According to r2SCAN, a (10-10) film of MgIr2Sn2 (about 12 Å thick (on the ordered crystal's own axes), with Pt for the outermost Ir) has a density of states within about 0.2 eV of the Fermi level of 0.389 states/eV per atom. According to HISS, the hexagonal CaZnGe(10-10) surface (P-62m) (17.9 Å film) has a density of states within about 0.2 eV of the Fermi level of 0.122 states/eV per atom. According to HSE12, the rhombohedral Tl2MnSnCl6(11-20) surface (R-3) (14.8 Å film) (remark: not the ground state) has a magnetic moment of 0.50 μB per atom. According to rVV10, a sheet of monoclinic Hf2ZrS4Se2 (C2) (3 layers) has an ionization energy of 6.19 eV. According to PBEsol+DMFT, a neutral Fe vacancy in ZrFe (Pm-3m) (32-atom cell) has a largest lasting moment of a d shell in the paramagnet of 0.370 μB and a largest instantaneous moment of a d shell of 1.723 μB. According to optB88-vdW, a neutral Ta monovacancy in monoclinic Ta2WGe3Si3 (C2) (27-atom cell) has a density of states within about 0.4 eV of the Fermi level of 0.309 states/eV per atom. At the HSE06 level, a neutral Sn-on-Hf antisite (13-fold site) in Hf6RhSn2 (P-62m) (27-atom cell) shows a density of states within about 0.4 eV of the Fermi level of 0.554 states/eV per atom. According to HSE06+D3, a sheet of rhombohedral Al2B4N5P (R3) (1 layer) has a theoretical band gap of 2.90 eV. According to HSE06, monoclinic Ga8PAs7 (P2) has a theoretical widest gap near the Fermi level of 1.532 eV and a theoretical gap between filled and empty levels of 1.532 eV. At the OFR2 level, the (100) surface of Ca2MgNi2 (Immm) (12.4 Å film) shows a work function of 3.11 eV. According to r2SCAN+D4, a substitutional Al impurity at the Ga site (4-fold site) in inverse spinel CuGa2O4 (Imma) (1 in 8) has a net spin moment of the cell of 4 μB and a largest spin moment on one atom of 0.697 μB. According to HSE06, a substitutional W impurity at the Mo site in monoclinic Nb4MoSi3 (C2/c) (1 in 4) has a density of states within about 0.4 eV of the Fermi level of 0.459 states/eV per atom. At the HSE06 level, the monoclinic K2S2O5(0 1 0) surface (P21/m) (6.1 Å film) shows a theoretical band gap of 4.70 eV. At the WC level, KZnP (P63/mmc) shows a theoretical widest gap near the Fermi level of 0.865 eV and a theoretical gap between filled and empty levels of 0.865 eV. At the vdW-DF3-opt2 level, the rhombohedral Cd2Zn2Se3Te(11-20) surface (R3m) (10.5 Å film) shows an electron affinity of 4.50 eV. At the LAK level, a substitutional B impurity at the Si site (next to 3 Ge and 1 Si) in monoclinic Sn3Ge5Si4 (Pm) (25% B) shows a density of states within about 0.4 eV of the Fermi level of 0.184 states/eV per atom. According to HSE06, the hexagonal Au3Ag2In(11-20) surface (P-6m2) (8.9 Å film) has a theoretical band gap of 0.00 eV. According to MACE-MPA-0 (machine-learned potential), the (101) surface of Tl2SeCl2Br4 (I4/m) (11.6 Å film) has a surface energy of 0.03 J/m². According to PBEsol, Mg2ScTi3S8 (R-3m) has a density of states within about 0.4 eV of the Fermi level of 0.637 states/eV per atom. According to SG4, InAl4As4Sb (R3m) has an electron effective mass of 0.07 electron masses. At the r2SCAN level, neutral Fe on the Nb site (site 1 of 5) in tetragonal Nb14WFe (P4/mmm) (32-atom cell) shows a mean outward shift of the defect site's first shell of neighbours of -0.083 Å and a largest shift of a host atom of 0.084 Å. According to HSE06, the trigonal Pb2SnS2Te(10-10) surface (P-3m1) (3.7 Å film) has a mean distance to the nearest neighbour of 2.659 Å, a distance between the film's outermost nuclei of 3.435 Å and a shortest distance between two atoms of 2.526 Å. At the r2SCAN level, a substitutional Pt impurity at the Au site (site 1 of 4) in rhombohedral Au4CuInSn6 (R3) (1 in 8) shows a lattice constant a of 7.617 Å, a lattice constant c of 16.45 Å, a mean distance from the doped site to its 8 nearest neighbours of 2.789 Å and a change in volume per atom of -1.222 %. According to r2SCAN, a neutral Cd monovacancy in stannite Cu2CdGeS4 (32-atom cell) has a mean outward shift of the defect site's first shell of neighbours of -0.176 Å and a largest shift of a host atom of 0.184 Å. At the HSE12s level, a substitutional O impurity at the F site (2-fold site) in tetragonal CaAg5F8 (I-4) (1 in 16) shows a density of states within about 0.4 eV of the Fermi level of 0.220 states/eV per atom. At the r2SCAN+D3(BJ) level, a sheet of 1T-VBr2 (1 layer) (remark: not the ground state) shows a largest spin moment on one atom of 2.722 μB. At the PBEsol level, the rhombohedral Ta2Mo5(0001) surface (R-3m) (6.4 Å film) shows a work function of 4.04 eV. At the PET-OMAD-S (machine-learned potential) level, Ge5Si (C2/m) shows a volume of 22.2 Å³ per atom. At the r2SCAN level, a substitutional Al impurity at the Zn site in orthorhombic ZnGa2O4 (Imma) (1 in 4) shows a lattice constant a of 5.880 Å, a lattice constant b of 5.904 Å, a lattice constant c of 8.297 Å, a mean distance from the doped site to its 6 nearest neighbours of 1.930 Å and a change in volume per atom of 0.305 %. According to r2SCAN, a substitutional Co impurity at the Cr site (13-fold site) in tetragonal Cr5Rh (P4/mmm) (1 in 20) (remark: doubtful) has a density of states within about 0.4 eV of the Fermi level of 0.611 states/eV per atom, a spin polarisation near the Fermi level of 64.56 %, a net spin moment of the cell of 11.83 μB and a largest spin moment on one atom of 2.790 μB. At the PET-OMat-S (machine-learned potential) level, the tetragonal K2CdGeSe4(1 0 0) surface (I-4) (3.8 Å film) shows a surface energy of 0.23 J/m². At the PBEsol level, TiV5Ag8 (Amm2) (remark: doubtful) shows a density of states within about 0.4 eV of the Fermi level of 0.947 states/eV per atom, a spin polarisation near the Fermi level of 13.20 % and a largest spin moment on one atom of 1.773 μB.